Simulation summary

Formula	Space group	Functional	Median energy of optical excitations [eV]
strontium stannate	Imma, no. 74	LAK	9.668
orthorhombic perovskite bismuth indate	Pna21, no. 33	r²SCAN	6.462
Mg2NF	Fd-3m, no. 227	HSE06	9.628
thallium cadmium titanium oxide Tl2CdTiO4	I-4, no. 82	r2SCAN50+SOC	9.384
magnesium germanium phosphide	Fdd2, no. 43	evGW@r2SCAN	5.178
intermetallic RuAl3	P42/mnm, no. 136	PBEsol	2.711
TiTeSe4O12	P-1, no. 2	PBE0-1/3	9.162
In2AlPSbAs	Pm, no. 6	HSE06	4.206